Compound & Space group & System & measured & Method & Remark & Result \\
\hline
tetragonal BaSrHf₂N₄ (barium strontium hafnium nitride) & P4/nmm & - & - & r²SCAN & - & ΔE$_{f}$ -1.59 eV/atom \\
tetragonal Cr$_{2}$Pt$_{4}$Si & I4/mmm & - & - & r²SCAN & - & compression modulus 196 GPa \\
orthorhombic Cr$_{8}$B & Pmmn & - & - & r²SCAN & - & ΔE$_{f}$ -0.08 eV/atom \\
tetragonal Ta$_{3}$Mn$_{3}$C & P4/mmm & - & - & PBEsol+DMFT at 600 K with a fixed double counting & - & relative DMFT spectral weight of the magnetic ions at the poorer gap edge (taken as 0 for no gap or a gap set by a wide band) 0.00 % \\
Ga8C & P21/c & - & - & r²SCAN & - & net magnetic moment μ 0.00 Bohr magnetons per atom \\
triclinic RuSi$_{2}$O$_{7}$ & P1 & - & - & r2SCAN+rVV10 & the magnetic order is undecided & net magnetic moment μ 0.05 Bohr magnetons per atom \\
trigonal NaLiAlGe & P$\bar{3}$m1 & (0001) facet & - & r²SCAN & - & ionization energy 2.32 eV \\
rhombohedral TiV$_{4}$CrGa$_{2}$ & R3m & - & - & r²SCAN & - & compression modulus 133 GPa \\
CaTaWC & Amm2 & - & - & r²SCAN & - & D$_{calc}$ 8.65 g/cm^3; energy above the convex hull of competing phases 35 meV per atom; cohesive energy 6.72 eV/atom; total DOS at the Fermi energy 0.61 per eV per atom \\
monoclinic ZnPtS$_{2}$ & P2/m & spin-unpolarized & - & r2SCAN+rVV10 & - & V/N 19.1 Å3/atom \\
triclinic HfTiSbTe$_{6}$ & P$\bar{1}$ & spin-unpolarized & - & r2SCAN+rVV10 & - & ΔE$_{f}$ -0.60 eV/atom \\
TiAl3-type Pd3Tl & I4/mmm & - & - & r²SCAN & - & excess of the DOS just below E$_{F}$ over the DOS just above E$_{F}$ 16 %; DOS on the side of E$_{F}$ with fewer states 0.32 per eV per atom \\
cubic SrO$_{2}$ (strontium dioxide) & Pa$\bar{3}$ & (100) facet & - & r²SCAN & - & E$_{surf}$ 0.57 J m-2 \\
cubic ScRu$_{2}$Ge & Fm$\bar{3}$m & - & - & r²SCAN & - & D$_{calc}$ 9.07 g/cm^3; cohesive energy 5.68 eV/atom; total DOS at the Fermi energy 0.871 per eV per atom \\
Sn2GeO6 & Pbcn & - & - & r2SCAN+rVV10 & - & ΔE$_{f}$ -1.89 eV/atom \\
arsenolite (arsenious oxide) & - & - & cohesive energy 4.1007 eV per atom (arsenolite, 0 K) & diffusion Monte Carlo on cohesion (with LDA's fixed nodes) & - & diffusion Monte Carlo cohesive energy 4.07 eV/atom \\
HfTcO4 & P2/c & - & - & r²SCAN & - & D$_{calc}$ 8.08 g/cm^3; energy above the convex hull of competing phases 69 meV per atom; cohesive energy 6.66 eV/atom \\
orthorhombic Ti$_{2}$GeWN$_{6}$ & Pna2$_{1}$ & - & - & r²SCAN & - & net magnetic moment μ 0.00 Bohr magnetons per atom \\
tetragonal RbCdAs & P4/nmm & - & - & HSE06 & - & computed band gap 0.83 eV \\
orthorhombic Y$_{2}$Ti$_{2}$Si$_{3}$ & Cmcm & - & - & r²SCAN & - & V/N 19.5 Å3/atom \\
trigonal La$_{2}$MoO$_{6}$ & P$\bar{3}$m1 & (10$\bar{1}$1) facet & - & r²SCAN & - & E$_{surf}$ 0.59 J m-2 \\
rhombohedral Li$_{3}$CaCuS$_{3}$ & R3m & - & - & AFQMC on cohesion (against r2SCAN) & - & cohesive energy correction ΔE$_{coh}$ from AFQMC -0.05 eV/atom \\
triclinic MgSO$_{3}$·5H$_{2}$O & P1 & - & - & r2SCAN+rVV10 & - & ΔE$_{f}$ -1.31 eV/atom \\
orthorhombic MoAgAsS & Pmn2$_{1}$ & - & - & r2SCAN+rVV10 & - & V/N 18.6 Å3/atom \\